Computed values

Crystal & Space group & System & Theory & Remark & Result \\
\hline
SrSnPb$_2$ & P4/mmm & - & GGA-PBEsol & doubtful & density of states within about 0.2 eV of the Fermi level 0.360 states/eV per atom; mean Fermi velocity 4.821 10⁵ m/s \\
In$_3$GaSe$_3$S & P3m1 & +0.5% isotropic strain within the (0001) plane & HSE06 & - & theoretical smallest direct gap 1.141 eV \\
In2GaAl5N8 & P3m1 & -0.8% biaxial strain in the (0001) plane & PBE+D3 & - & theoretical band gap 1.0 eV \\
TiMoCN & P3m1 & +0.5% strain applied along the [1$\bar{1}$00] axis & CHGNet 0.3.0 (machine-learned potential) & - & energy relative to the unstrained cell 0.031 meV/atom; uniaxial stress, positive in tension 0.892 GPa \\